Q: What does transition-state theory on rev-vdW-DF2//r2SCAN+rVV10 give for (cyclopentadienyl)tris(dimethylamido)hafnium adsorbed on a full inhibitor layer of bis(dimethylamino)dimethylsilane (bound by SiMe2(NMe2)2 → SiC4H12N* + C2H6N*; 1.3 per nm²), less one molecule per cell, on clean W(110) (1.48 nm² cell, gas at 10 Pa) (remark: not checked against measurements; with estimated vibrations)?
A: The log10 of the equilibrium fractional coverage by the intact molecule at 250 °C, ignoring reactions is -1.8.

Q: What does transition-state theory on r2SCAN+rVV10 give for RuO4 adsorbed on a full inhibitor layer of butylamine (bound by BuNH2 → C4H10N* + ½ H2; 2.5 per nm²), less one molecule per cell, on bare Ru(0001) (1.57 nm² cell, gas at 10 Pa) (remark: not checked against measurements; a better pose may have been missed; the adsorbed precursor has a lower state, perhaps behind a barrier; with estimated vibrations)?
A: The log10 of the equilibrium fractional coverage by the intact molecule at 250 °C, ignoring reactions is 0.0.

Q: What does transition-state theory on ωB97M-V//r2SCAN+rVV10 give for (cyclopentadienyl)trimethoxohafnium adsorbed on a full inhibitor layer of bis(dimethylamino)dimethylsilane (bound by SiMe2(NMe2)2 + H* → SiC4H12N* + C2H7N; 2.1 per nm²), less one molecule per cell, on amorphous SiO2 with 4.1 OH per nm² (1.45 nm² cell, gas at 10 Pa) (remark: not checked against measurements; one patch of a glass that a learned potential made; the reference layer relaxed to a lower form; the slab has a lower form; with estimated vibrations)?
A: The log10 of the equilibrium fractional coverage by the intact molecule at 250 °C, ignoring reactions is -5.9.

Q: What does transition-state theory on optB88-vdW//r2SCAN+rVV10 give for MoCl5 adsorbed on a full inhibitor layer of pivalic acid (bound by tBuCOOH + NH2* → C5H9O2* + NH3; 3.4 per nm²) on a-Si3N4 slab terminated by NH2 (4.3 nm⁻²) and NH (4.3 nm⁻²) (1.16 nm² cell, gas at 10 Pa) (remark: not checked against measurements; one patch of a glass that a learned potential made; the slab has a lower form; with estimated vibrations)?
A: The log10 of the equilibrium fractional coverage by the intact molecule at 400 °C, ignoring reactions is -8.3.

Task: estimate the transition-state theory on rev-vdW-DF2//r2SCAN+rVV10 result for MoCl5 adsorbed on a full inhibitor layer of 1,2,4-triazole (bound by triazole + OH* → C2H2N3* + H2O; 2.7 per nm²), less one molecule per cell, on amorphous Al2O3 with 7.2 OH per nm² (1.11 nm² cell, gas at 10 Pa) (remark: not checked against measurements; one patch of a glass that a learned potential made; the slab has a lower form; with estimated vibrations).
Answer: log10 of the equilibrium fractional coverage by the intact molecule at 400 °C, ignoring reactions -2.4

Task: estimate the transition-state theory on r2SCAN+rVV10 result for HfCl4 adsorbed on a full inhibitor layer of trimethoxy(propyl)silane (bound by Si(nPr)(OMe)3 + H* → SiC5H13O2* + CH4O; 2.5 per nm²), less one molecule per cell, on amorphous HfO2 film surface with an areal OH density of 6.7/nm² (1.19 nm² cell, gas at 10 Pa) (remark: not checked against measurements; one patch of a glass that a learned potential made; with estimated vibrations).
Answer: log10 of the equilibrium fractional coverage by the intact molecule at 250 °C, ignoring reactions 0.0